Calculated properties

crystal	symmetry	case	method	Bader charge of the P atom in charge state +1 [e]	Bader charge of the P atom in charge state -1 [e]
ordered AlSb0.75As0.25	P-43m	interstitial P, chemically ordered alloy	r2SCAN+rVV10	-1.24	-1.62